DFT results

[DFT (LDA)] BaNbAg2Sb4 in No. 99, on the lattice of BaZrAg2Sb4: mean distance to the nearest neighbour = 2.916 Å, mean distance from the Nb site to its 12 nearest neighbours = 3.141 Å